formula, symmetry, case, method, result
TiFe7, Im-3m, (310) surface, r2SCAN, surface energy per unit area 2.44 J m-2
Ag2ZnSnS4, I-42m, -, HSEsol, volume 22.3 Å³/atom
Ag2In2TeSe3, C2, -, HSE06, Δn at 248 nm (HSE06 bands) 0.380; refractive index n at 248 nm from the HSE06 band structure 2.77
AgIn5S8, "F-43m, cubic", "temperature: 300, grain: 50, mass of: Ag, mass: 23.0", "Boltzmann equation in r2SCAN+rVV10, with Ag's mass set to 23", "Tr(κ_ph)/3 at T = 300 K from the phonon Boltzmann equation at the r2SCAN level, with one atomic species assigned a different mass 3.44 W/m·K; r2SCAN Boltzmann-transport lattice thermal conductivity κ_l along the best-conducting direction at 300 K after mass substitution on one element 3.44 W/m·K; lattice thermal conductivity along the least conductive direction at 300 K (BTE, r2SCAN, one element's atomic mass modified) 3.44 W/m·K; ratio of maximum to minimum directional lattice thermal conductivity at 300 K from the Boltzmann transport equation with r2SCAN and an altered atomic mass for one element 1.00; r2SCAN BTE isotope-pure κ_ph at T = 300 K, averaged over directions, with one element assigned a different mass 3.44 W/m·K; mean relative phonon linewidth at 300 K (BTE, r2SCAN, one element's mass changed) 3.03 %"
As4Te3S3, "Pmc21, orthorhombic", -, HSE06+D3, total magnetic moment per atom 0.00 Bohr magnetons per atom
Ga3BN4, "Cm, monoclinic", -, HSE06, calculated direct gap E_g^dir 3.64 eV; calculated band gap including spin-orbit coupling 3.64 eV
spinel manganous ferrite, -, -, r2SCAN+U, r2SCAN+U BTE phonon MFP at 50% thermal conductivity accumulation at 300 K 119.4 nm; r2SCAN+U BTE 4ph share of heat-carrying phonon scattering at T = 300 K 4.5 %; gain in phonon thermal conductivity at 300 K with a single isotope per element (r2SCAN with a Hubbard U) 0.2 %
TcIn, "I4/mmm, tetragonal", -, r2SCAN+rVV10, shear modulus 59 GPa; Young's modulus of elasticity 154 GPa